Calculated properties

formula, case, functional, remark, result
"interfacial Zn in the Rh(111)/N-TaN(0001) coincidence interface (N-terminated TaN, WC structure type)", "substituting at the Rh site of greatest compression, areal density one solute per 1.00 nm², 16:13 cell matching, rotation angle 13.9°, TaN in-plane strains of 1.5% and 1.5%", r²SCAN, "not checked against measurements; an idealized interface, with no sites tried inside the TaN", "solute binding energy relative to a substitutional site in bulk Rh, negative if bound 0.16 eV"
Hf segregated at the Σ3 (112)[1-10] symmetric tilt grain boundary in fcc Rh, areal solute density 1/0.71 nm⁻², GGA-PBEsol, the same calculation in r2SCAN missed its lab check, "lowest segregation energy, referenced to a substitutional site in bulk Rh (negative values favour segregation) -0.30 eV"